First-principles data

The F-Al pair (FO–AlSc) in cubic Sc2O3 [Ia-3] (charge -1, on the Sc site with 6 O at 2.12 Å, atom: Sc with 5 O at 2.06 to 2.31 Å and 1 F at 2.19 Å, 2.2 Å from the defect) was studied in HSE06 ΔSCF on r2SCAN geometries (remark: such values missed their lab check, which had only other elements), where its Sc 2p binding energy shift with respect to the corresponding site in the pristine bulk equals -2.50 eV and its Sc 2p core-level shift with respect to the site-averaged pristine bulk value equals -2.53 eV.
The Sc-F pair (ScSi–FC) in 4H-SiC (4H polytype, charge +2, on the C site with 4 Si at 1.88 to 1.90 Å and the Si site with 4 C at 1.88 to 1.89 Å, atom: Sc with 3 C at 2.08 to 2.14 Å and 1 F at 2.09 Å, part of the defect) was studied in PBEsol ΔSCF on r2SCAN geometries (remark: such values missed their lab check, which had only other elements), where its Sc 2p core-level binding energy shift relative to substitutional Sc on the Si site in charge state -1 equals 1.95 eV.
Within HSE06 ΔSCF on r2SCAN geometries, the Sc-Cl pair (ScZr–ClO) in monoclinic ZrO2 [P21/c] (charge 0, on the O site with 3 Zr at 2.05 to 2.16 Å, atom: Sc with 6 O at 2.03 to 2.56 Å and 1 Cl at 2.39 Å, part of the defect) (remark: such values missed their lab check, which had only other elements) is found to have a Sc 2p core-level binding energy shift relative to substitutional Sc on the Zr site in charge state -1 of 0.13 eV.
Within r2SCAN ΔSCF, the vacancy-Sc pair (VO–ScCe) in ceria (CeO2) (charge +1, atom: Sc with 7 O at 2.12 to 2.27 Å, part of the defect) (remark: such values missed their lab check, which had only other elements) is found to have a Sc 2p core-level binding energy shift relative to substitutional Sc on the Ce site in charge state -1 of -0.25 eV, an initial-state term of ΔEB(Sc 2p) (reference: Sc on the Ce site, defect charge -1) of -0.39 eV and a final-state component of the Sc 2p CLS (vs. Sc_Ce with q = -1) of 0.14 eV.
The Sc-F pair (ScGa–FN) in GaN (charge 0, atom: Sc with 3 N at 2.04 to 2.09 Å and 1 F at 2.05 Å, part of the defect) was studied in r2SCAN ΔSCF (remark: such values missed their lab check, which had only other elements), where its Sc 2p core-level binding energy shift relative to substitutional Sc on the Ga site in charge state 0 equals 0.12 eV, its initial-state term of ΔEB(Sc 2p) (reference: Sc on the Ga site, defect charge 0) equals 0.55 eV and its final-state component of the Sc 2p CLS (vs. Sc_Ga with q = 0) equals -0.43 eV.
The Sc-Mg pair (ScHf–MgHf) in m-HfO2 (charge -1, atom: Sc with 6 O at 2.07 to 2.25 Å, part of the defect) was studied in HSE06 ΔSCF on r2SCAN geometries (remark: such values missed their lab check, which had only other elements), where its Sc 2p core-level binding energy shift relative to substitutional Sc on the Hf site in charge state -1 equals 0.09 eV.
The Sc-S pair (ScAl–SN) in AlN (charge +1, atom: Sc with 4 N at 2.02 to 2.38 Å and 1 S at 2.42 Å, part of the defect) was studied in r2SCAN ΔSCF (remark: such values missed their lab check, which had only other elements), where its Sc 2p core-level binding energy shift relative to substitutional Sc on the Al site in charge state 0 equals 0.35 eV, its initial-state term of ΔEB(Sc 2p) (reference: Sc on the Al site, defect charge 0) equals 0.44 eV and its final-state component of the Sc 2p CLS (vs. Sc_Al with q = 0) equals -0.09 eV.
Within PBEsol ΔSCF on r2SCAN geometries, the Sc-Sc pair (ScTi–ScTi) in tetragonal SrTiO3 [I4/mcm] (charge 0, atom: Sc with 6 O at 1.98 to 2.55 Å, part of the defect) (remark: such values missed their lab check, which had only other elements) is found to have a Sc 2p core-level binding energy shift relative to substitutional Sc on the Ti site in charge state -1 of 0.08 eV.